Relaxed structures from a DFT study of Ti substituting for Co at the Σ9 (221)[1-10] symmetric tilt grain boundary in fluorite CoSi2

They can include metastable forms and reference structures, such as a clean host or a free molecule. Learned potentials proposed many of the starting structures, and made any amorphous part.

A periodic cell (Co83Si168Ti), relaxed in r2SCAN with the first 42 atoms held:
252
Lattice="11.276 0 0 0 11.276 0 0 0 24.9794" pbc="T T T"
Si 0.94 6.16 0.242
Si 4.698 6.16 0.242
Si 8.457 6.16 0.242
Co 2.819 4.987 0.597
Co 6.578 4.987 0.597
Co 10.336 4.987 0.597
Si 0.94 3.656 0.816
Si 4.698 3.656 0.816
Si 8.457 3.656 0.816
Si 2.819 9.243 1.074
Si 6.578 9.243 1.074
Si 10.336 9.243 1.074
Co 0.94 8.095 1.354
Co 4.698 8.095 1.354
Co 8.457 8.095 1.354
Si 2.819 6.859 1.876
Si 6.578 6.859 1.876
Si 10.336 6.859 1.876
Si 0.94 1.265 1.994
Si 4.698 1.265 1.994
Si 8.457 1.265 1.994
Si 0.94 6.903 22.986
Si 4.698 6.903 22.986
Si 8.457 6.903 22.986
Si 2.819 1.221 23.104
Si 6.578 1.221 23.104
Si 10.336 1.221 23.104
Co 0.94 2.457 23.626
Co 4.698 2.457 23.626
Co 8.457 2.457 23.626
Si 2.819 3.605 23.905
Si 6.578 3.605 23.905
Si 10.336 3.605 23.905
Si 0.94 9.294 24.164
Si 4.698 9.294 24.164
Si 8.457 9.294 24.164
Co 2.819 10.625 24.382
Co 6.578 10.625 24.382
Co 10.336 10.625 24.382
Si 0.94 0.522 24.738
Si 4.698 0.522 24.738
Si 8.457 0.522 24.738
Co 2.82 0.006 2.109
Co 6.579 0.004 2.101
Co 10.337 0.004 2.102
Si 2.82 4.387 2.738
Si 6.582 4.39 2.746
Si 10.335 4.39 2.746
Si 0.939 9.984 2.712
Si 4.701 9.984 2.711
Si 8.458 9.982 2.717
Co 0.936 3.143 3.099
Co 4.705 3.143 3.099
Co 8.459 3.14 3.104
Si 2.82 1.886 3.556
Si 6.583 1.874 3.568
Si 10.335 1.874 3.568
Si 0.945 7.509 3.612
Si 4.696 7.509 3.612
Si 8.458 7.503 3.614
Co 2.821 6.266 4.063
Co 6.572 6.275 4.072
Co 10.345 6.276 4.073
Si 2.822 10.672 4.399
Si 6.585 10.668 4.406
Si 10.336 10.668 4.407
Si 0.941 5.009 4.499
Si 4.701 5.009 4.5
Si 8.459 5.019 4.478
Co 0.945 9.424 4.881
Co 4.701 9.424 4.881
Co 8.461 9.415 4.892
Si 0.923 2.537 5.321
Si 4.724 2.537 5.321
Si 8.462 2.543 5.348
Si 2.824 8.157 5.368
Si 6.58 8.16 5.388
Si 10.342 8.161 5.389
Co 2.824 1.289 5.743
Co 6.591 1.267 5.763
Co 10.334 1.266 5.764
Si 0.925 0.004 6.208
Si 4.726 0.004 6.207
Si 8.464 0.003 6.228
Si 2.824 5.659 6.244
Si 6.567 5.659 6.268
Si 10.357 5.659 6.268
Co 0.958 4.372 6.732
Co 4.692 4.371 6.733
Co 8.463 4.423 6.692
Si 2.825 3.163 7.047
Si 6.615 3.141 7.099
Si 10.313 3.142 7.098
Si 0.944 8.802 7.093
Si 4.707 8.802 7.093
Si 8.464 8.775 7.109
Co 2.827 7.505 7.587
Co 6.56 7.533 7.615
Co 10.369 7.534 7.615
Si 2.828 0.688 7.837
Si 6.618 0.645 7.976
Si 10.314 0.645 7.976
Si 8.466 6.3 8.043
Si 0.953 6.264 8.071
Si 4.701 6.264 8.072
Co 8.466 10.66 8.446
Co 0.979 10.697 8.451
Co 4.678 10.698 8.451
Si 2.829 9.33 8.809
Si 0.943 3.796 8.896
Si 4.713 3.795 8.896
Si 8.466 3.823 8.886
Si 6.592 9.431 8.887
Si 10.342 9.431 8.887
Co 6.614 2.578 9.361
Co 10.319 2.578 9.36
Si 8.467 1.297 9.749
Si 0.769 1.354 9.695
Si 4.89 1.353 9.695
Si 6.552 6.929 9.784
Si 10.381 6.929 9.784
Si 2.828 6.96 9.774
Ti 2.829 0.133 10.241
Co 8.466 5.692 10.296
Si 2.828 4.024 10.358
Co 1.059 5.601 10.399
Co 4.596 5.601 10.398
Si 6.594 4.461 10.493
Si 10.338 4.461 10.493
Si 8.467 10.036 10.647
Si 0.832 9.998 10.662
Si 4.827 9.998 10.661
Co 2.83 8.904 11.136
Co 6.581 8.791 11.186
Co 10.355 8.791 11.186
Si 0.99 7.639 11.445
Si 4.67 7.639 11.445
Si 8.468 7.649 11.431
Si 6.605 2.014 11.693
Si 10.327 2.014 11.693
Co 1.004 0.722 11.841
Co 4.653 0.722 11.842
Co 8.466 0.658 11.889
Si 2.828 2.231 11.886
Si 6.567 10.791 12.265
Si 10.367 10.792 12.265
Si 2.831 5.059 12.602
Si 2.829 10.71 12.584
Si 6.564 5.047 12.766
Si 10.376 5.047 12.765
Co 0.978 6.236 13.094
Co 4.684 6.235 13.093
Co 8.469 6.215 13.069
Si 6.59 7.545 13.314
Si 10.344 7.545 13.315
Si 2.83 7.599 13.336
Si 0.958 2.017 13.609
Si 4.701 2.018 13.609
Si 8.468 1.998 13.597
Co 6.583 3.135 13.895
Co 10.352 3.135 13.894
Co 2.829 3.202 13.952
Si 0.946 4.395 14.413
Si 4.712 4.395 14.412
Si 8.467 4.372 14.384
Si 6.583 9.965 14.465
Si 10.352 9.965 14.465
Co 0.982 11.227 14.554
Co 4.677 11.226 14.554
Co 8.467 11.229 14.601
Si 2.829 9.932 14.661
Si 6.58 1.238 15.223
Si 10.353 1.238 15.223
Si 2.829 1.278 15.244
Si 8.469 6.85 15.221
Si 0.949 6.843 15.256
Si 4.711 6.843 15.255
Co 6.592 8.101 15.593
Co 10.343 8.102 15.593
Co 2.829 8.064 15.666
Si 6.589 3.747 16.136
Si 10.344 3.747 16.135
Si 0.923 9.352 16.092
Si 4.734 9.351 16.091
Si 8.466 9.368 16.064
Si 2.828 3.771 16.179
Co 0.933 4.984 16.61
Co 4.722 4.984 16.61
Co 8.466 4.983 16.574
Si 0.949 0.578 16.913
Si 4.706 0.578 16.913
Si 8.465 0.579 16.907
Si 2.827 6.226 17.035
Si 6.595 6.251 17.005
Si 10.336 6.251 17.005
Co 2.826 1.825 17.403
Co 6.583 1.823 17.385
Co 10.345 1.823 17.384
Si 6.591 8.721 17.849
Si 10.337 8.722 17.849
Si 0.943 3.086 17.899
Si 4.708 3.086 17.899
Si 8.464 3.091 17.886
Si 2.826 8.716 17.887
Co 0.942 9.989 18.259
Co 4.707 9.989 18.259
Co 8.463 9.989 18.254
Si 2.824 11.236 18.73
Si 6.586 11.24 18.726
Si 10.339 11.24 18.726
Si 0.942 5.631 18.79
Si 4.707 5.631 18.79
Si 8.463 5.624 18.765
Co 2.824 6.871 19.247
Co 6.586 6.88 19.227
Co 10.337 6.881 19.227
Si 2.823 2.498 19.61
Si 6.584 2.494 19.598
Si 10.339 2.494 19.597
Si 0.941 8.143 19.638
Si 4.705 8.143 19.638
Si 8.461 8.146 19.635
Co 0.941 3.755 20.106
Co 4.705 3.755 20.106
Co 8.461 3.757 20.098
Si 0.94 10.628 20.481
Si 4.702 10.628 20.481
Si 8.459 10.628 20.478
Si 2.822 5.001 20.585
Si 6.583 5.009 20.576
Si 10.336 5.009 20.576
Co 2.821 0.612 20.915
Co 6.581 0.614 20.912
Co 10.336 0.615 20.912
Si 0.94 1.844 21.372
Si 4.7 1.844 21.372
Si 8.458 1.847 21.369
Si 2.821 7.506 21.418
Si 6.581 7.503 21.41
Si 10.337 7.504 21.41
Co 0.94 8.77 21.874
Co 4.701 8.77 21.874
Co 8.458 8.77 21.873
Si 2.819 10.011 22.24
Si 6.578 10.013 22.239
Si 10.336 10.013 22.239
Si 0.94 4.341 22.269
Si 4.701 4.342 22.269
Si 8.459 4.34 22.265
Co 2.82 5.639 22.876
Co 6.579 5.64 22.876
Co 10.337 5.64 22.876

A slab (Co83Si168Ti), relaxed in r2SCAN with the first 42 atoms held:
252
Lattice="11.276 0 0 0 11.276 0 0 0 37.57" pbc="T T F"
Si 0.838 6.887 16.794
Si 4.597 6.887 16.794
Si 8.356 6.887 16.794
Si 2.748 1.218 16.913
Si 6.507 1.218 16.913
Si 10.266 1.218 16.913
Co 0.875 2.453 17.428
Co 4.633 2.453 17.428
Co 8.392 2.453 17.428
Si 2.754 3.601 17.701
Si 6.513 3.601 17.701
Si 10.271 3.601 17.701
Si 0.875 9.292 17.97
Si 4.634 9.292 17.97
Si 8.392 9.292 17.97
Co 2.731 10.625 18.199
Co 6.49 10.625 18.199
Co 10.249 10.625 18.199
Si 0.838 0.519 18.541
Si 4.596 0.519 18.541
Si 8.355 0.519 18.541
Si 1.045 6.157 19.025
Si 4.804 6.157 19.025
Si 8.562 6.157 19.025
Co 2.91 4.987 19.367
Co 6.669 4.987 19.367
Co 10.427 4.987 19.367
Si 1.008 3.654 19.596
Si 4.766 3.654 19.596
Si 8.525 3.654 19.596
Si 2.888 9.239 19.865
Si 6.646 9.239 19.865
Si 10.405 9.239 19.865
Co 1.008 8.091 20.138
Co 4.767 8.091 20.138
Co 8.525 8.091 20.138
Si 2.893 6.856 20.653
Si 6.652 6.856 20.653
Si 10.41 6.856 20.653
Si 1.044 1.249 20.772
Si 4.803 1.249 20.772
Si 8.562 1.249 20.772
Si 2.748 5.023 6.491
Si 6.506 5.023 6.491
Si 10.265 5.023 6.491
Co 0.868 6.327 6.803
Co 4.626 6.327 6.803
Co 8.385 6.327 6.803
Si 2.747 7.514 7.316
Si 6.506 7.514 7.316
Si 10.265 7.514 7.316
Si 0.868 1.931 7.374
Si 4.626 1.931 7.374
Si 8.385 1.931 7.374
Co 2.746 3.149 7.702
Co 6.505 3.149 7.702
Co 10.263 3.149 7.702
Si 0.867 4.425 8.098
Si 4.625 4.425 8.098
Si 8.384 4.425 8.098
Si 2.746 10.044 8.156
Si 6.505 10.044 8.155
Si 10.263 10.044 8.156
Co 0.866 11.247 8.526
Co 4.625 11.247 8.526
Co 8.383 11.247 8.526
Si 2.746 1.249 8.993
Si 6.504 1.249 8.993
Si 10.263 1.249 8.993
Si 0.869 6.908 9.006
Si 4.627 6.908 9.007
Si 8.386 6.908 9.007
Co 2.748 8.147 9.487
Co 6.506 8.147 9.487
Co 10.265 8.147 9.487
Si 2.746 3.777 9.894
Si 6.504 3.777 9.894
Si 10.263 3.777 9.894
Si 0.867 9.398 9.897
Si 4.626 9.398 9.897
Si 8.384 9.398 9.897
Co 0.866 5.031 10.329
Co 4.624 5.031 10.329
Co 8.383 5.031 10.329
Si 0.864 0.619 10.74
Si 4.622 0.619 10.74
Si 8.381 0.619 10.74
Si 2.744 6.263 10.802
Si 6.502 6.263 10.803
Si 10.261 6.263 10.802
Co 2.742 1.879 11.198
Co 6.5 1.879 11.198
Co 10.259 1.879 11.198
Si 0.861 3.136 11.652
Si 4.62 3.136 11.652
Si 8.379 3.136 11.652
Si 2.741 8.769 11.697
Si 6.499 8.769 11.697
Si 10.258 8.769 11.697
Co 0.862 10.028 12.105
Co 4.62 10.028 12.105
Co 8.379 10.028 12.105
Si 2.741 0.001 12.517
Si 6.499 0.001 12.517
Si 10.258 0.001 12.517
Si 0.86 5.641 12.553
Si 4.619 5.641 12.553
Si 8.377 5.641 12.553
Co 2.739 6.886 13.025
Co 6.497 6.886 13.026
Co 10.256 6.886 13.025
Si 2.738 2.519 13.41
Si 6.497 2.519 13.41
Si 10.255 2.519 13.41
Si 0.857 8.155 13.439
Si 4.616 8.155 13.439
Si 8.375 8.155 13.439
Co 0.857 3.772 13.885
Co 4.615 3.771 13.885
Co 8.374 3.771 13.885
Si 0.859 10.637 14.316
Si 4.617 10.637 14.316
Si 8.376 10.637 14.316
Si 2.734 5.017 14.364
Si 6.493 5.017 14.365
Si 10.251 5.017 14.364
Co 2.738 0.627 14.717
Co 6.497 0.627 14.717
Co 10.255 0.627 14.717
Si 0.858 1.861 15.167
Si 4.617 1.861 15.167
Si 8.376 1.861 15.167
Si 2.726 7.503 15.214
Si 6.485 7.503 15.215
Si 10.244 7.503 15.214
Co 0.852 8.762 15.685
Co 4.61 8.762 15.685
Co 8.369 8.762 15.685
Si 2.732 10.016 16.049
Si 6.491 10.015 16.049
Si 10.25 10.016 16.049
Si 0.854 4.339 16.059
Si 4.613 4.339 16.059
Si 8.372 4.339 16.059
Co 2.723 5.628 16.665
Co 6.481 5.628 16.668
Co 10.239 5.628 16.666
Co 2.92 11.269 20.896
Co 6.68 11.267 20.89
Co 10.439 11.269 20.897
Si 2.909 4.374 21.518
Si 6.668 4.374 21.518
Si 10.428 4.375 21.519
Si 1.031 9.976 21.511
Si 4.787 9.98 21.5
Si 8.551 9.98 21.501
Co 1.033 3.126 21.881
Co 4.79 3.123 21.88
Co 8.552 3.123 21.881
Si 6.676 1.865 22.346
Si 2.915 1.863 22.36
Si 10.438 1.863 22.361
Si 1.028 7.5 22.403
Si 4.785 7.493 22.396
Si 8.546 7.494 22.397
Co 2.907 6.262 22.847
Co 6.667 6.258 22.846
Co 10.426 6.263 22.848
Si 6.673 10.65 23.192
Si 2.911 10.66 23.204
Si 10.435 10.66 23.206
Si 1.03 4.998 23.263
Si 4.785 4.994 23.257
Si 8.55 4.994 23.258
Co 1.036 9.414 23.693
Co 4.787 9.408 23.669
Co 8.559 9.409 23.67
Si 1.038 2.515 24.129
Si 4.793 2.506 24.127
Si 8.559 2.506 24.129
Si 6.673 8.163 24.126
Si 2.911 8.151 24.159
Si 10.434 8.152 24.16
Co 6.676 1.24 24.525
Co 2.913 1.248 24.554
Co 10.439 1.248 24.556
Si 4.794 0 25.01
Si 8.558 0.001 25.011
Si 2.916 5.633 25.047
Si 6.676 5.612 25.041
Si 10.436 5.634 25.049
Si 1.038 11.272 25.044
Co 1.039 4.379 25.47
Co 4.786 4.365 25.468
Co 8.568 4.366 25.47
Si 2.917 3.105 25.934
Si 6.678 3.112 25.871
Si 10.439 3.105 25.935
Si 1.04 8.784 25.928
Si 4.788 8.772 25.896
Si 8.568 8.773 25.897
Co 6.679 7.522 26.319
Co 2.913 7.51 26.371
Co 10.444 7.511 26.372
Si 2.917 0.646 26.784
Si 6.679 0.617 26.751
Si 10.442 0.647 26.786
Si 1.04 6.245 26.842
Si 4.806 6.259 26.789
Si 8.552 6.259 26.791
Co 4.79 10.66 27.224
Co 8.571 10.661 27.225
Co 1.042 10.665 27.28
Si 1.042 3.771 27.626
Si 6.682 9.399 27.635
Si 4.785 3.732 27.674
Si 8.575 3.733 27.675
Si 2.921 9.387 27.689
Si 10.441 9.388 27.691
Co 6.681 2.488 28.073
Co 2.883 2.488 28.184
Co 10.479 2.489 28.185
Si 6.679 6.879 28.514
Si 1.044 1.163 28.643
Si 4.801 1.252 28.573
Si 8.561 1.252 28.574
Si 2.914 6.891 28.573
Si 10.447 6.891 28.574
Co 4.816 5.632 28.991
Co 8.544 5.632 28.995
Co 1.043 5.589 29.092
Si 6.681 4.398 29.357
Si 4.834 10.027 29.409
Si 8.527 10.027 29.41
Si 3.041 4.459 29.497
Si 10.322 4.462 29.498
Si 1.042 10.034 29.49
Co 6.681 8.74 29.816
Co 2.896 8.788 29.921
Co 10.465 8.789 29.923
Si 6.681 1.847 30.24
Ti 1.043 3.172 30.212
Si 1.043 7.527 30.195
Si 4.801 7.568 30.177
Si 8.563 7.568 30.18
Si 3.128 1.939 30.435
Si 10.233 1.94 30.437
Co 4.847 0.624 30.79
Co 8.514 0.625 30.79
Si 6.681 10.585 31.057
Si 3.202 10.507 31.198
Si 10.164 10.512 31.194

A slab (Co83Si168Ti), relaxed in r2SCAN with the first 42 atoms held:
252
Lattice="11.276 0 0 0 11.276 0 0 0 37.57" pbc="T T F"
Si 0.838 6.887 16.794
Si 4.597 6.887 16.794
Si 8.356 6.887 16.794
Si 2.748 1.218 16.913
Si 6.507 1.218 16.913
Si 10.266 1.218 16.913
Co 0.875 2.453 17.428
Co 4.633 2.453 17.428
Co 8.392 2.453 17.428
Si 2.754 3.601 17.701
Si 6.513 3.601 17.701
Si 10.271 3.601 17.701
Si 0.875 9.292 17.97
Si 4.634 9.292 17.97
Si 8.392 9.292 17.97
Co 2.731 10.625 18.199
Co 6.49 10.625 18.199
Co 10.249 10.625 18.199
Si 0.838 0.519 18.541
Si 4.596 0.519 18.541
Si 8.355 0.519 18.541
Si 1.045 6.157 19.025
Si 4.804 6.157 19.025
Si 8.562 6.157 19.025
Co 2.91 4.987 19.367
Co 6.669 4.987 19.367
Co 10.427 4.987 19.367
Si 1.008 3.654 19.596
Si 4.766 3.654 19.596
Si 8.525 3.654 19.596
Si 2.888 9.239 19.865
Si 6.646 9.239 19.865
Si 10.405 9.239 19.865
Co 1.008 8.091 20.138
Co 4.767 8.091 20.138
Co 8.525 8.091 20.138
Si 2.893 6.856 20.653
Si 6.652 6.856 20.653
Si 10.41 6.856 20.653
Si 1.044 1.249 20.772
Si 4.803 1.249 20.772
Si 8.562 1.249 20.772
Si 2.748 5.024 6.49
Si 6.506 5.024 6.49
Si 10.265 5.024 6.49
Co 0.867 6.328 6.802
Co 4.626 6.328 6.802
Co 8.385 6.328 6.802
Si 2.747 7.515 7.315
Si 6.506 7.515 7.315
Si 10.265 7.515 7.315
Si 0.867 1.932 7.374
Si 4.626 1.931 7.374
Si 8.385 1.931 7.373
Co 2.746 3.15 7.701
Co 6.505 3.149 7.701
Co 10.263 3.15 7.701
Si 0.867 4.425 8.097
Si 4.625 4.425 8.097
Si 8.384 4.425 8.097
Si 2.746 10.045 8.155
Si 6.505 10.044 8.155
Si 10.263 10.044 8.155
Co 0.866 11.248 8.526
Co 4.625 11.248 8.526
Co 8.383 11.248 8.526
Si 2.746 1.25 8.992
Si 6.504 1.25 8.992
Si 10.263 1.25 8.992
Si 0.869 6.908 9.006
Si 4.627 6.908 9.006
Si 8.386 6.908 9.006
Co 2.748 8.147 9.486
Co 6.506 8.147 9.487
Co 10.265 8.147 9.487
Si 2.745 3.777 9.894
Si 6.504 3.777 9.894
Si 10.263 3.777 9.894
Si 0.867 9.398 9.897
Si 4.625 9.398 9.897
Si 8.384 9.398 9.897
Co 0.865 5.031 10.329
Co 4.624 5.031 10.329
Co 8.383 5.031 10.329
Si 0.863 0.619 10.74
Si 4.622 0.619 10.74
Si 8.381 0.619 10.74
Si 2.744 6.264 10.801
Si 6.502 6.264 10.802
Si 10.261 6.264 10.802
Co 2.742 1.88 11.197
Co 6.501 1.879 11.197
Co 10.259 1.879 11.197
Si 0.861 3.136 11.651
Si 4.62 3.136 11.65
Si 8.379 3.137 11.651
Si 2.74 8.77 11.697
Si 6.499 8.77 11.697
Si 10.258 8.77 11.697
Co 0.862 10.028 12.104
Co 4.62 10.028 12.104
Co 8.379 10.028 12.105
Si 2.741 0.001 12.517
Si 6.499 0.001 12.517
Si 10.258 0.001 12.517
Si 0.86 5.641 12.553
Si 4.619 5.641 12.553
Si 8.377 5.641 12.553
Co 2.738 6.886 13.024
Co 6.497 6.886 13.025
Co 10.256 6.886 13.025
Si 2.738 2.518 13.41
Si 6.497 2.518 13.409
Si 10.255 2.518 13.409
Si 0.857 8.155 13.439
Si 4.616 8.155 13.439
Si 8.374 8.155 13.439
Co 0.856 3.77 13.884
Co 4.615 3.77 13.884
Co 8.374 3.771 13.885
Si 0.859 10.637 14.315
Si 4.618 10.637 14.316
Si 8.376 10.637 14.316
Si 2.734 5.016 14.362
Si 6.492 5.016 14.364
Si 10.252 5.016 14.364
Co 2.738 0.626 14.717
Co 6.497 0.627 14.717
Co 10.255 0.626 14.717
Si 0.858 1.861 15.167
Si 4.617 1.861 15.167
Si 8.375 1.861 15.167
Si 2.726 7.503 15.213
Si 6.485 7.503 15.214
Si 10.244 7.503 15.214
Co 0.851 8.763 15.685
Co 4.61 8.763 15.686
Co 8.369 8.763 15.686
Si 2.732 10.015 16.049
Si 6.491 10.015 16.049
Si 10.25 10.015 16.049
Si 0.854 4.339 16.058
Si 4.613 4.339 16.058
Si 8.372 4.339 16.059
Co 2.722 5.628 16.659
Co 6.481 5.628 16.664
Co 10.239 5.628 16.665
Co 2.92 11.267 20.917
Co 6.679 11.266 20.894
Co 10.438 11.268 20.902
Si 2.908 4.373 21.511
Si 6.668 4.375 21.515
Si 10.428 4.375 21.517
Si 1.03 9.974 21.507
Si 4.787 9.974 21.503
Si 8.549 9.977 21.502
Co 1.031 3.127 21.886
Co 4.791 3.126 21.877
Co 8.551 3.125 21.878
Si 6.676 1.864 22.346
Si 2.916 1.867 22.363
Si 10.436 1.864 22.36
Si 1.028 7.496 22.397
Si 4.78 7.491 22.395
Si 8.547 7.49 22.398
Co 2.903 6.254 22.842
Co 6.661 6.255 22.848
Co 10.433 6.256 22.856
Si 8.547 4.997 23.248
Si 6.67 10.648 23.194
Si 2.91 10.658 23.213
Si 10.432 10.659 23.206
Si 1.033 4.989 23.287
Si 4.783 4.992 23.269
Co 1.033 9.406 23.68
Co 4.787 9.402 23.674
Co 8.555 9.407 23.675
Si 1.03 2.515 24.122
Si 4.801 2.509 24.107
Si 8.556 2.518 24.125
Si 6.672 8.157 24.133
Si 2.908 8.143 24.151
Si 10.43 8.153 24.153
Co 6.678 1.243 24.53
Co 2.917 1.258 24.564
Co 10.429 1.254 24.557
Si 2.914 5.639 25.031
Si 6.657 5.623 25.046
Si 1.03 11.274 24.998
Si 4.802 11.272 24.987
Si 8.554 11.274 25.012
Si 10.455 5.627 25.055
Co 1.065 4.354 25.523
Co 4.768 4.351 25.487
Co 8.564 4.39 25.456
Si 2.927 3.097 25.921
Si 6.693 3.128 25.855
Si 10.416 3.119 25.916
Si 1.042 8.791 25.916
Si 4.776 8.783 25.908
Si 8.558 8.768 25.904
Co 6.658 7.534 26.332
Co 2.905 7.503 26.366
Co 10.452 7.521 26.365
Si 6.692 0.61 26.753
Si 10.415 0.647 26.788
Si 2.925 0.656 26.767
Si 4.799 6.263 26.793
Si 8.546 6.279 26.783
Si 1.032 6.261 26.855
Co 1.064 10.706 27.237
Co 4.769 10.692 27.22
Co 8.564 10.652 27.233
Si 4.803 3.732 27.674
Si 1.035 3.777 27.654
Si 8.558 3.76 27.664
Si 2.917 9.389 27.666
Si 6.663 9.411 27.663
Si 10.45 9.413 27.671
Co 6.682 2.502 28.053
Co 10.465 2.53 28.158
Si 1.022 1.23 28.52
Si 4.818 1.287 28.508
Si 6.642 6.889 28.532
Si 8.562 1.263 28.554
Si 2.897 6.885 28.572
Si 10.45 6.884 28.568
Co 4.79 5.578 28.993
Co 8.514 5.658 28.987
Co 1.051 5.559 29.115
Si 6.693 4.393 29.389
Si 4.798 10.035 29.433
Si 8.538 10.029 29.449
Si 10.243 4.472 29.533
Si 1.032 10.057 29.462
Si 3.053 4.446 29.59
Co 2.915 8.787 29.865
Co 6.651 8.75 29.861
Co 10.439 8.78 29.871
Ti 0.987 3.253 30.172
Si 4.78 7.532 30.174
Si 1.044 7.568 30.201
Si 8.547 7.571 30.171
Si 6.698 1.88 30.252
Si 10.242 1.906 30.453
Si 3.051 1.954 30.486
Co 4.807 0.695 30.643
Co 8.503 0.623 30.741
Co 1.05 0.763 30.695
Si 6.633 10.647 31.043
Si 2.896 10.706 31.012
Si 10.467 10.694 31.044
